Interstitial Re in diamond cubic Si (space group Fd-3m) (charge 0, spin 1/2, about D2 symmetry, nucleus: Si with 4 Si at 2.35 to 2.36 Å, 4.5 Å from the atom with the most spin, mean of 4 alike, the higher in isotropic coupling's size of 2 such) was studied in HSE06 (remark: sensitive to the k-mesh; the isotropic part lacks core polarization), where its principal ²⁹Si hyperfine value (smallest in size) equals -22.9 MHz, its principal ²⁹Si hyperfine value (middle in size) equals -23.5 MHz and its principal ²⁹Si hyperfine value (largest in size) equals -25.3 MHz.
N on C's site next to a vacancy of C in 3C-SiC (space group F-43m) (3C polytype, charge 0, spin 1/2, about Cs symmetry, nucleus: Si with 4 C at 1.88 to 1.89 Å, 3.06 Å from the atom with the most spin, mean of 2 alike) was studied in HSE06 (remark: the isotropic part lacks core polarization), where its principal ²⁹Si hyperfine value (smallest in size) equals -14.2 MHz, its principal ²⁹Si hyperfine value (middle in size) equals -14.7 MHz and its principal ²⁹Si hyperfine value (largest in size) equals -21.5 MHz.
Within HSE06, interstitial Pt in beta-Si3N4 (space group P63/m) (charge -1, spin 1/2, about C3h symmetry, nucleus: Si with 4 N at 1.73 to 1.74 Å, 6.06 Å from the atom with the most spin, mean of 6 alike) (remark: this charge is never the stable one; the isotropic part lacks core polarization) is found to have a principal ²⁹Si hyperfine value (smallest in size) of -1.30 MHz, a principal ²⁹Si hyperfine value (middle in size) of -1.32 MHz and a principal ²⁹Si hyperfine value (largest in size) of -1.46 MHz.